Computed values

Within MACE-MPA-0 (machine-learned potential), GeTi3O8 (R3m, no. 160) is found to have a cell volume per atom of 24.0 Å³/atom.